Computed values

Crystal, Symmetry, Method, Remark, ΔH_f [eV atom⁻¹]
CdAgCuSiS2Te2, "C2, No. 5", N12, -, -0.24
Rh3WMg2, "P4/mmm, No. 123", DFT (PBEsol), -, -0.32
HgCs2GeSe4, "I-42m, No. 121", r2SCAN+SOC, -, -0.85
BiCd2Ba4As3, "Cm, No. 8", MACE-MPA-0 (machine-learned potential), -, -0.88
SnGe4C, "I-4m2, No. 119", PET-OMAD-S (machine-learned potential), -, 0.45
PdCoTi4, "P4/mmm, No. 123", OFR2, -, -0.38
BiRuNb, "F-43m, No. 216", OFR2, -, -0.12
SnNi2Gd2, "Immm, No. 71", DFT (PBEsol), -, -0.61
AlW3Ta4, "Pmmm, No. 47", hybrid DFT (HSE06), -, -0.16
Zn5MgO6, "P31m, No. 157", r2SCAN+D4, doubtful: it includes the strain energy of another functional's geometry, -1.91
YZr3Co6Al2, R3m, DFT (PBEsol), -, -0.40
Mg2CdZnO4, Pmmm, hybrid DFT (HSE06), doubtful: it includes the strain energy of another functional's geometry, -1.93
Pt3SSe2Te3, P3m1, rVV10, -, -0.33
SnBaN, "P42/mmc, No. 131", DFT (PBEsol), -, -0.29
Y2OS2, "Cmc21, No. 36", rVV10, -, -2.81
ordered ZrSSe0.5Te0.5, "P3m1, No. 156", LAK, doubtful: it includes the strain energy of another functional's geometry, -1.51
LuAcO2Se, "C2/m, No. 12", DFT (r2SCAN), -, -3.28
ordered Zr0.75Ti0.25S2, "R-3m, No. 166", DFT-LDA, -, -1.60
ordered InP0.4As0.6, "I-4m2, No. 119", DFT-LDA, doubtful: it includes the strain energy of another functional's geometry, -0.20
Sc2ZnO, "R3m, No. 160", r2SCAN+rVV10, -, -1.67
Al2GaIr, "Cmcm, No. 63", DFT (PBEsol), -, -0.52
TaRh2Al3, P4/mmm, PET-MAD-S 1.6 (machine-learned potential), -, -0.85
Cu3Mg2S4Te, "R3m, No. 160", DFT-LDA, doubtful: it includes the strain energy of another functional's geometry, -0.52
Y3As2, "R-3m, No. 166", PET-OMat-S (machine-learned potential), -, -1.17